DFT results

compound & symmetry & method & electron MFP at room temperature from r²SCAN [nm] \\
\hline
zirconium nitride Zr$_4$N$_3$ & #194 & phonons alone in r²SCAN, at 300 K & 3.4 \\
Lu6RhN4 & I4/mmm & phonons alone in r²SCAN, at 300 K & 16.5 \\
scandium zinc aluminum germanide Sc$_3$ZnAl$_7$Ge & #139 & phonons alone in r²SCAN, at 300 K & 11.1 \\
dysprosium magnesium silicide Dy$_2$MgSi$_2$ & #127 & phonons alone in r²SCAN, at 300 K & 9.6 \\
Rb3Zn4As4Br & P4/mmm & phonons alone in r²SCAN, at 300 K & 10.7 \\
Ti3BeB5 & R32 & phonons alone in r²SCAN, at 300 K & 18.8 \\
K-Ag compound K$_3$Ag$_2$ & #15 & phonons alone in r²SCAN, at 300 K & 11.2 \\
AcB4 & P4/mbm & phonons alone in r²SCAN, at 300 K & 19.9 \\
Sc-Ga compound ScGa$_2$ & #63 & phonons alone in r²SCAN, at 300 K & 6.2 \\
ordered Ba$_{0.5}$Ca$_{0.5}$Ag$_5$ & #191 & phonons alone in r²SCAN, at 300 K & 11.4 \\
scandium gallium aluminum germanide Sc$_3$Ga$_2$Al$_6$Ge & #12 & phonons alone in r²SCAN, at 300 K & 10.5 \\
hafnium titanium tin boride Hf$_3$Ti$_2$SnB$_8$ & #156 & phonons alone in r²SCAN, at 300 K & 26.4 \\
Ca-Cu-Au compound Ca$_2$Cu$_9$Au & #187 & phonons alone in r²SCAN, at 300 K & 15.4 \\
Y3GeSe2 & Immm & phonons alone in r²SCAN, at 300 K & 11.6 \\
indium sulfide In$_3$S$_4$ & #227 & phonons alone in r²SCAN, at 300 K & 1.8 \\
Pt-Hg compound PtHg & #123 & phonons alone in r²SCAN, at 300 K & 28.2 \\
ThBeB3 & P4/mbm & phonons alone in r²SCAN, at 300 K & 17.1 \\
titanium vanadium carbide TiV$_2$C$_3$ & #164 & phonons alone in r²SCAN, at 300 K & 2.9 \\
platinum scandium nitride PtSc$_6$N$_4$ & #139 & phonons alone in r²SCAN, at 300 K & 7.7 \\
Ag$_4$Pd$_5$Sm & Cmmm, #65 & phonons alone in r²SCAN, at 300 K & 36.5 \\
Y-Zn-Al compound YZn$_{10}$Al$_2$ & #69 & phonons alone in r²SCAN, at 300 K & 10.3 \\
Lu-Cu-Zn-Al compound Lu$_2$Cu$_3$Zn$_8$Al$_6$ & #166 & phonons alone in r²SCAN, at 300 K & 17.3 \\
Dy2Zn17 & R-3m & phonons alone in r²SCAN, at 300 K & 12.1 \\
Dy-Ir-Ag compound Dy$_2$IrAg & #225 & phonons alone in r²SCAN, at 300 K & 8.8 \\
silver lead oxide Ag$_5$Pb$_2$O$_6$ & #162 & phonons alone in r²SCAN, at 300 K & 10.4 \\
Hf$_3$TiB$_2$C$_3$ & #156 & phonons alone in r²SCAN, at 300 K & 12.9 \\
lanthanum dysprosium germanide La$_2$Dy$_3$Ge$_4$ & #14 & phonons alone in r²SCAN, at 300 K & 1.9 \\
MgDyB4 & No. 65 & phonons alone in r²SCAN, at 300 K & 21.4 \\
La-Y-Cd compound La$_6$YCd & #155 & phonons alone in r²SCAN, at 300 K & 1.0 \\
YSc$_2$P$_2$S & #71 & phonons alone in r²SCAN, at 300 K & 13.1 \\
CsNa8Br & R3m & phonons alone in r²SCAN, at 300 K & 16.9 \\
Ni3Be2Si4 & Imm2 & phonons alone in r²SCAN, at 300 K & 6.8 \\